Relaxed structures from a DFT study of SiF3CH3 adsorbed on Si-terminated ZrSi2(021) (axes c < a < b)

They can include metastable forms and reference structures, such as a clean host or a free molecule. Learned potentials proposed many of the starting structures, and made any amorphous part.

A slab (CF3H3Si37Zr18), relaxed in rev-vdW-DF2 with the first 30 atoms held:
62
Lattice="9.9472 0 0 -3.7619 9.2084 0 0 0 27.5" pbc="T T F"
Si 2.498 0.55 6
Si 4.559 3.619 6
Si 6.621 6.689 6
Si 7.399 1.712 6.352
Si -0.487 4.781 6.352
Si 1.575 7.851 6.352
Zr 9.669 0.187 7.045
Zr 1.783 3.256 7.045
Zr 3.845 6.326 7.045
Zr 4.782 1.242 7.301
Zr 6.844 4.311 7.301
Zr -1.041 7.381 7.301
Si -0.833 2.787 7.993
Si 1.229 5.856 7.993
Si 3.291 8.926 7.993
Si 2.007 0.879 8.345
Si 4.068 3.949 8.345
Si 6.13 7.018 8.345
Si 5.917 2.707 9.291
Si -1.969 5.777 9.291
Si 0.093 8.846 9.291
Si 8.756 0.8 9.642
Si 0.871 3.869 9.642
Si 2.932 6.939 9.642
Zr 3.141 2.345 10.335
Zr 5.202 5.414 10.335
Zr -2.683 8.484 10.335
Zr 6.14 0.33 10.591
Zr 8.202 3.4 10.591
Zr 0.316 6.469 10.591
Si 0.512 1.884 11.295
Si 2.577 4.953 11.278
Si 4.637 8.019 11.279
Si 5.401 3.058 11.661
Si -2.488 6.121 11.662
Si -0.429 9.196 11.658
Si 7.234 1.83 12.596
Si -0.656 4.888 12.593
Si 1.4 7.969 12.591
Si 2.257 2.943 13.002
Si 4.327 6.003 13.011
Si -3.572 9.076 13.001
Zr 4.557 1.391 13.625
Zr 6.63 4.456 13.647
Zr -1.265 7.532 13.628
Zr -0.392 2.489 13.935
Zr 1.669 5.566 13.864
Zr 3.727 8.628 13.869
Si 1.849 0.983 14.478
Si 3.875 4.075 14.53
Si 5.943 7.153 14.536
Si 6.997 1.954 14.927
Si -0.859 5.059 14.925
Si 1.199 8.103 14.929
F -0.241 2.303 16.812
H 2.723 3.187 17.27
H 2.555 1.536 17.922
C 2.298 2.591 18.093
Si 0.483 2.807 18.158
F 0.056 4.328 18.343
H 2.758 2.918 19.037
F -0.191 1.981 19.337

A slab (CF3H3Si37Zr18), relaxed in rev-vdW-DF2 with the first 30 atoms held:
62
Lattice="9.9472 0 0 -3.7619 9.2084 0 0 0 27.5" pbc="T T F"
Si 2.498 0.55 6
Si 4.559 3.619 6
Si 6.621 6.689 6
Si 7.399 1.712 6.352
Si -0.487 4.781 6.352
Si 1.575 7.851 6.352
Zr 9.669 0.187 7.045
Zr 1.783 3.256 7.045
Zr 3.845 6.326 7.045
Zr 4.782 1.242 7.301
Zr 6.844 4.311 7.301
Zr -1.041 7.381 7.301
Si -0.833 2.787 7.993
Si 1.229 5.856 7.993
Si 3.291 8.926 7.993
Si 2.007 0.879 8.345
Si 4.068 3.949 8.345
Si 6.13 7.018 8.345
Si 5.917 2.707 9.291
Si -1.969 5.777 9.291
Si 0.093 8.846 9.291
Si 8.756 0.8 9.642
Si 0.871 3.869 9.642
Si 2.932 6.939 9.642
Zr 3.141 2.345 10.335
Zr 5.202 5.414 10.335
Zr -2.683 8.484 10.335
Zr 6.14 0.33 10.591
Zr 8.202 3.4 10.591
Zr 0.316 6.469 10.591
Si 0.514 1.881 11.278
Si 2.575 4.951 11.278
Si 4.639 8.021 11.276
Si 5.393 3.059 11.666
Si -2.492 6.131 11.669
Si -0.433 9.196 11.669
Si 7.221 1.831 12.595
Si -0.664 4.901 12.594
Si 1.397 7.969 12.592
Si 2.259 2.94 12.996
Si 4.318 6.004 12.997
Si -3.561 9.076 13.008
Zr 4.558 1.391 13.644
Zr 6.622 4.462 13.645
Zr -1.263 7.53 13.659
Zr -0.394 2.492 13.865
Zr 1.667 5.562 13.873
Zr 3.729 8.631 13.86
Si 1.823 1.027 14.525
Si 3.876 4.076 14.527
Si 5.926 7.136 14.515
Si 7.028 1.96 14.935
Si -0.858 5.024 14.932
Si 1.211 8.102 14.931
F -1.478 7.768 17.153
H 5.655 9.092 17.17
F 6.613 6.276 18.089
C 6.151 9.092 18.152
H 0.496 0.84 18.27
Si -2.623 7.689 18.268
H 5.382 9.019 18.934
F -1.872 7.654 19.671

A slab (CF3H3Si37Zr18), relaxed in rev-vdW-DF2 with the first 30 atoms held:
62
Lattice="9.9472 0 0 -3.7619 9.2084 0 0 0 27.5" pbc="T T F"
Si 2.498 0.55 6
Si 4.559 3.619 6
Si 6.621 6.689 6
Si 7.399 1.712 6.352
Si -0.487 4.781 6.352
Si 1.575 7.851 6.352
Zr 9.669 0.187 7.045
Zr 1.783 3.256 7.045
Zr 3.845 6.326 7.045
Zr 4.782 1.242 7.301
Zr 6.844 4.311 7.301
Zr -1.041 7.381 7.301
Si -0.833 2.787 7.993
Si 1.229 5.856 7.993
Si 3.291 8.926 7.993
Si 2.007 0.879 8.345
Si 4.068 3.949 8.345
Si 6.13 7.018 8.345
Si 5.917 2.707 9.291
Si -1.969 5.777 9.291
Si 0.093 8.846 9.291
Si 8.756 0.8 9.642
Si 0.871 3.869 9.642
Si 2.932 6.939 9.642
Zr 3.141 2.345 10.335
Zr 5.202 5.414 10.335
Zr -2.683 8.484 10.335
Zr 6.14 0.33 10.591
Zr 8.202 3.4 10.591
Zr 0.316 6.469 10.591
Si 0.513 1.88 11.279
Si 2.573 4.953 11.295
Si 4.639 8.022 11.278
Si 5.395 3.057 11.658
Si -2.484 6.128 11.661
Si -0.426 9.191 11.662
Si 7.223 1.83 12.591
Si -0.652 4.899 12.596
Si 1.405 7.957 12.593
Si 2.252 2.937 13.001
Si 4.319 6.012 13.002
Si -3.559 9.073 13.011
Zr 4.559 1.393 13.628
Zr 6.619 4.46 13.625
Zr -1.256 7.526 13.648
Zr -0.396 2.489 13.869
Zr 1.67 5.558 13.933
Zr 3.731 8.635 13.864
Si 1.819 1.014 14.536
Si 3.911 4.051 14.478
Si 5.938 7.145 14.529
Si 7.023 1.964 14.929
Si -0.888 5.023 14.927
Si 1.203 8.128 14.926
F 1.821 5.365 16.82
H 4.77 6.293 17.253
H 4.639 4.646 17.923
C 4.363 5.698 18.085
Si 2.544 5.881 18.161
F 2.091 7.395 18.351
H 4.822 6.044 19.022
F 1.893 5.043 19.345

A slab (CF3H3Si37Zr18), relaxed in rev-vdW-DF2 with the first 30 atoms held:
62
Lattice="9.9472 0 0 -3.7619 9.2084 0 0 0 27.5" pbc="T T F"
Si 2.498 0.55 6
Si 4.559 3.619 6
Si 6.621 6.689 6
Si 7.399 1.712 6.352
Si -0.487 4.781 6.352
Si 1.575 7.851 6.352
Zr 9.669 0.187 7.045
Zr 1.783 3.256 7.045
Zr 3.845 6.326 7.045
Zr 4.782 1.242 7.301
Zr 6.844 4.311 7.301
Zr -1.041 7.381 7.301
Si -0.833 2.787 7.993
Si 1.229 5.856 7.993
Si 3.291 8.926 7.993
Si 2.007 0.879 8.345
Si 4.068 3.949 8.345
Si 6.13 7.018 8.345
Si 5.917 2.707 9.291
Si -1.969 5.777 9.291
Si 0.093 8.846 9.291
Si 8.756 0.8 9.642
Si 0.871 3.869 9.642
Si 2.932 6.939 9.642
Zr 3.141 2.345 10.335
Zr 5.202 5.414 10.335
Zr -2.683 8.484 10.335
Zr 6.14 0.33 10.591
Zr 8.202 3.4 10.591
Zr 0.316 6.469 10.591
Si 0.515 1.882 11.276
Si 2.576 4.95 11.278
Si 4.637 8.021 11.278
Si 5.39 3.057 11.669
Si -2.492 6.128 11.666
Si -0.43 9.201 11.669
Si 7.221 1.83 12.592
Si -0.664 4.901 12.595
Si 1.398 7.97 12.593
Si 2.263 2.937 13.008
Si 4.321 6.01 12.995
Si -3.568 9.073 12.997
Zr 6.62 4.461 13.644
Zr -1.263 7.531 13.645
Zr 4.561 1.391 13.659
Zr -0.394 2.492 13.86
Zr 1.668 5.561 13.865
Zr 3.728 8.632 13.873
Si 1.802 0.996 14.516
Si 3.885 4.097 14.525
Si 5.937 7.145 14.527
Si 7.035 1.963 14.931
Si -0.858 5.029 14.934
Si 1.204 8.094 14.932
F 4.341 1.623 17.139
H 1.526 2.948 17.166
F 2.494 0.145 18.111
C 2.031 2.962 18.143
H 2.562 3.919 18.242
Si 3.206 1.56 18.266
H 1.27 2.899 18.933
F 3.971 1.542 19.662

A slab (CF3H3Si37Zr18), relaxed in rev-vdW-DF2 with the first 30 atoms held:
62
Lattice="9.9472 0 0 -3.7619 9.2084 0 0 0 27.5" pbc="T T F"
Si 2.498 0.55 6
Si 4.559 3.619 6
Si 6.621 6.689 6
Si 7.399 1.712 6.352
Si -0.487 4.781 6.352
Si 1.575 7.851 6.352
Zr 9.669 0.187 7.045
Zr 1.783 3.256 7.045
Zr 3.845 6.326 7.045
Zr 4.782 1.242 7.301
Zr 6.844 4.311 7.301
Zr -1.041 7.381 7.301
Si -0.833 2.787 7.993
Si 1.229 5.856 7.993
Si 3.291 8.926 7.993
Si 2.007 0.879 8.345
Si 4.068 3.949 8.345
Si 6.13 7.018 8.345
Si 5.917 2.707 9.291
Si -1.969 5.777 9.291
Si 0.093 8.846 9.291
Si 8.756 0.8 9.642
Si 0.871 3.869 9.642
Si 2.932 6.939 9.642
Zr 3.141 2.345 10.335
Zr 5.202 5.414 10.335
Zr -2.683 8.484 10.335
Zr 6.14 0.33 10.591
Zr 8.202 3.4 10.591
Zr 0.316 6.469 10.591
Si 0.515 1.882 11.279
Si 2.575 4.95 11.278
Si 4.638 8.022 11.277
Si 5.391 3.056 11.668
Si -2.491 6.129 11.664
Si -0.43 9.201 11.669
Si 7.223 1.83 12.594
Si -0.664 4.9 12.596
Si 1.398 7.97 12.593
Si 2.261 2.933 13.011
Si 4.322 6.013 12.991
Si -3.568 9.073 12.998
Zr 6.621 4.461 13.639
Zr -1.264 7.532 13.644
Zr 4.562 1.39 13.657
Zr -0.392 2.491 13.869
Zr 1.668 5.561 13.867
Zr 3.728 8.631 13.872
Si 1.801 0.991 14.527
Si 3.888 4.097 14.506
Si 5.937 7.143 14.527
Si 7.033 1.965 14.931
Si -0.859 5.031 14.935
Si 1.205 8.095 14.932
F 4.231 1.635 17.141
H 5.141 4.634 17.376
F 2.434 3.27 17.966
Si 3.899 2.725 18.265
C 5.151 4.064 18.317
H 6.158 3.647 18.461
H 4.941 4.756 19.144
F 3.827 1.93 19.642
